Computed values

With r²SCAN+U, we obtain for Mn1 Ni3 O16 P4 (space group Pm, #6) an electronic density of states at the Fermi level N(EF) of 0.088 per eV per atom.

With r²SCAN, we obtain for Ba3Si4 (space group Immm) an electronic density of states at the Fermi level N(EF) of 0.54 per eV per atom.

Calculations on ScIn5 (space group Cmmm) with r²SCAN yield an electronic density of states at the Fermi level N(EF) of 0.52 per eV per atom.

With r²SCAN, we obtain for YMg2ZnSn2 (space group Pmc21) an electronic density of states at the Fermi level N(EF) of 0.37 per eV per atom.

Calculations on In3 Pd2 Ti3 (space group Immm, #71) with r²SCAN yield an electronic density of states at the Fermi level N(EF) of 0.46 per eV per atom.

With r²SCAN, we obtain for As6 Mg4 Rh7 (space group Im-3m, #229) an electronic density of states at the Fermi level N(EF) of 0.33 per eV per atom.

With r²SCAN, we obtain for Cu2 Pd5 Te1 (space group I4/mmm, #139) an electronic density of states at the Fermi level N(EF) of 0.34 per eV per atom.

With r²SCAN+rVV10, we obtain for Ba2Pd3Bi5 (space group Ibam) an electronic density of states at the Fermi level N(EF) of 0.42 per eV per atom.

Calculations on SrCu3Zn (space group Imma) with r²SCAN yield an electronic density of states at the Fermi level N(EF) of 0.45 per eV per atom.

With r²SCAN, we obtain for C1 N3 S4 Sc8 (space group R-3m, #166) an electronic density of states at the Fermi level N(EF) of 0.32 per eV per atom.

Calculations on Rh1 S8 V3 (space group C2, #5) with r²SCAN+rVV10 yield an electronic density of states at the Fermi level N(EF) of 0.024 per eV per atom.

With r²SCAN, we obtain for C1 Ga1 Ti2 (space group R3m, #160) an electronic density of states at the Fermi level N(EF) of 0.27 per eV per atom.

With r²SCAN, we obtain for SrCaAuGa (space group Amm2) an electronic density of states at the Fermi level N(EF) of 0.81 per eV per atom.

Calculations on Ga6 Sn2 Zn1 (space group C2/m, #12) with r²SCAN yield an electronic density of states at the Fermi level N(EF) of 0.40 per eV per atom.

Calculations on Al1 Zr5 (space group Cmmm, #65) with r²SCAN yield an electronic density of states at the Fermi level N(EF) of 1.12 per eV per atom.

With r²SCAN, we obtain for Sc2 Sn1 Zn16 (space group R3m, #160) an electronic density of states at the Fermi level N(EF) of 0.24 per eV per atom.

Calculations on ZrSnPo (space group P4/nmm) with r²SCAN+rVV10 yield an electronic density of states at the Fermi level N(EF) of 0.18 per eV per atom.

With r²SCAN, we obtain for Ba4 Ga1 Pt3 (space group Pmm2, #25) an electronic density of states at the Fermi level N(EF) of 0.49 per eV per atom.

Calculations on Al1 Hf4 Pd1 (space group I422, #97) with r²SCAN yield an electronic density of states at the Fermi level N(EF) of 0.97 per eV per atom.

With r²SCAN, we obtain for Y2Pd4CuAs3 (space group P-4m2) an electronic density of states at the Fermi level N(EF) of 0.41 per eV per atom.

Calculations on Ca2 Ga3 Ni1 Zn4 (space group P-4m2, #115) with r²SCAN yield an electronic density of states at the Fermi level N(EF) of 0.43 per eV per atom.

With r²SCAN, we obtain for CaNiAl (space group Pbcm) an electronic density of states at the Fermi level N(EF) of 0.43 per eV per atom.

Calculations on UPtGe (space group Imm2) with r²SCAN yield an electronic density of states at the Fermi level N(EF) of 0.47 per eV per atom.

Calculations on BaAu3Sn4 (space group P4/mmm) with r²SCAN yield an electronic density of states at the Fermi level N(EF) of 0.37 per eV per atom.

With r²SCAN, we obtain for Au17 Ba2 (space group R-3m, #166) an electronic density of states at the Fermi level N(EF) of 0.18 per eV per atom.

Calculations on La2Mg7 (space group R-3m) with r²SCAN yield an electronic density of states at the Fermi level N(EF) of 0.74 per eV per atom.

Calculations on C6 Ca1 (space group P63/mmc, #194) with r²SCAN yield an electronic density of states at the Fermi level N(EF) of 0.21 per eV per atom.

With r²SCAN, we obtain for Al1 In1 Sn1 (space group F-43m, #216) an electronic density of states at the Fermi level N(EF) of 0.21 per eV per atom.

With r²SCAN, we obtain for K3 O9 Os2 Y1 (space group P-3m1, #164) an electronic density of states at the Fermi level N(EF) of 0.27 per eV per atom.

Calculations on Al3 Ir1 La3 Si2 (space group P-62m, #189) with r²SCAN yield an electronic density of states at the Fermi level N(EF) of 0.30 per eV per atom.

With r²SCAN, we obtain for Ag1 Zn17 Zr1 (space group R3m, #160) an electronic density of states at the Fermi level N(EF) of 0.23 per eV per atom.

With r²SCAN, we obtain for B4 Co3 Mn1 (space group Pm, #6) an electronic density of states at the Fermi level N(EF) of 0.44 per eV per atom.